## W3MoS2Te6 (Pmm2, No. 25), V(S)[0], 24-atom cell
r2SCAN+rVV10 results
calculated highest occupied to lowest unoccupied eigenvalue gap: 0.029 eV

## KAuSe (potassium gold selenide) (Cmcm, No. 63), (010) facet, 12.2 Å film
r²SCAN results
electron affinity χ: 2.25 eV

## La2Au2Ga intermetallic (P4/mbm, No. 127), (100) facet, 15.7 Å film
HSE06 results
E_vac − E_F: 2.99 eV

## La2IrAu3Ga4 intermetallic (C222, No. 21)
r²SCAN results
near-Fermi-level density of states (DOS, window half-width ≈ 0.4 eV): 0.524 states/eV per atom

## Sr2ZrSnO6 (P21/c), (010) surface, 11.5 Å film
HISS results
calculated band gap: 5.10 eV

## ZrNbCGe (P-3m1, No. 164)
HSE06 results
near-Fermi-level density of states (DOS, window half-width ≈ 0.4 eV): 0.311 states/eV per atom

## Sc4C3 (I-43d), Ti substituting for Sc, 1 in 32
PBEsol results
substitutional energy: 0.28 eV

## CrB-type scandium monosilicide, Bi(Sc), 25% Bi
r2SCAN+SOC results
near-Fermi-level density of states (DOS, window half-width ≈ 0.4 eV): 0.481 states/eV per atom

## Am4AsP3 (Pm-3m)
PBEsol results
volume per atom: 22.9 Å³/atom

## SnGe3 (Cmcm), neutral Sn vacancy, 32-atom cell, Ge-rich
SG4 results
remark: doubtful: it includes the strain energy of another functional's geometry
ΔE_f: 2.64 eV

## MgAg2SiTeS3 (Cm, No. 8)
mTASK results
calculated band gap: 2.56 eV

## Nb5Si3 (pentaniobium trisilicide) (Fmmm, No. 69), Pt(Nb) (11-fold site), 1 in 20
r²SCAN results
a-axis lattice constant: 9.322 Å
unit-cell edge length b: 9.312 Å
unit cell dimension c: 11.84 Å
average nearest-neighbor distance at the 11-coordinate dopant site: 2.872 Å
lattice volume change on a per-atom basis: -0.305 %

## Ag4Cd8Tl4S15Cl (Cm, No. 8)
LDA results
calculated largest E_g near the Fermi energy: 0.377 eV
calculated highest occupied to lowest unoccupied eigenvalue gap: 0.000 eV

## ZnAl2GeN4 (I-42m), P substituting for N, 1 in 20
r²SCAN results
a-axis lattice constant: 4.512 Å
unit cell dimension c: 8.822 Å
average nearest-neighbor distance at the 4-coordinate dopant site: 2.206 Å
lattice volume change on a per-atom basis: 3.398 %

## Cd7HgSe8 (cadmium mercury selenide) (P3m1, No. 156), As(Se) (site 4 of 8), 1 in 24
HSE06 results
calculated largest E_g near the Fermi energy: 0.803 eV
calculated highest occupied to lowest unoccupied eigenvalue gap: 0.000 eV

## ZrTa2NbN4 (zirconium tantalum niobium nitride) (P-6m2, No. 187), V(Nb)[0], 32-atom cell, from the pure elements
r2SCAN+D3(BJ)-ATM results
ΔE_f: 2.52 eV

## HfSn2SiO8 (Immm, No. 71)
TASK results
hole effective mass (harmonic mean over directions): 1.411 m₀

## Al2Cu (P21/m), (010) surface, 8.4 Å film
HSE06 results
E_vac − E_F: 4.27 eV

## Nb4VSi3 (niobium vanadium silicide) (C2/c, No. 15), Vac(Si)[0] (next to 8 Nb and 2 Si), 32-atom cell, from the pure elements
PBEsol results
ΔE_f: 3.28 eV

## Cu2C3S3 (P-1, No. 2), Al(C) (site 1 of 3), 1 in 12
r2SCAN+SOC results
remark: doubtful: it includes the strain energy of another functional's geometry
substitutional energy: 0.36 eV

## NbMoN (P4/nmm), (100) surface, 10.8 Å film
LDA results
calculated band gap: 0.00 eV

## Pd3Au intermetallic (I4/mmm, No. 139), (100) facet, 7.9 Å film
r²SCAN results
surface formation energy: 1.62 J/m^2

## Sc2Co3Al (R-3m), Si substituting for Al, 1 in 4
AM05+SOC results
near-Fermi-level density of states (DOS, window half-width ≈ 0.4 eV): 1.193 states/eV per atom

## HgZn7S4Te4 (P3m1), As substituting for Te (site 4 of 4), 1 in 12
r2SCAN+D3(BJ) results
remark: doubtful
net spin magnetization integrated over the cell: 0.052 μB
highest spin moment of any atom: 0.015 μB